Compound; Space group; Functional; Real part of the dielectric function at 633 nm; Dielectric loss factor ε″ at 633 nm wavelength
Li2Mg2IrAuIn2; P-4m2, No. 115; DFT (r2SCAN); -8.9; 5.2
CaSbS3; Pnma, No. 62; DFT (r2SCAN); 8.5; 9.6
ScTiAl6; P4/mmm, No. 123; DFT (r2SCAN); 9.7; 25
Pd3Ag2Sn; Cmmm, No. 65; DFT (r2SCAN); -6.1; 15
Ta3RuB7; Cmcm, No. 63; DFT (r2SCAN); -5.8; 31
Hf2VAuN; P4/mmm, No. 123; DFT (r2SCAN); 9.2; 20
Hf5PdSb3; P6_3/mcm, No. 193; DFT (r2SCAN); 2.3; 22
ZrTaGa; Fmmm, No. 69; DFT (r2SCAN); 3.4; 21
ThIr; Cmcm; DFT (r2SCAN); 5.7; 26
RhPd2Cu; R3m, No. 160; DFT (r2SCAN); -14; 23
Hf2Pd2Al; P4/mbm, No. 127; DFT (r2SCAN); 0.65; 20
Y3ScAl8; R3m, No. 160; DFT (r2SCAN); 2.6; 37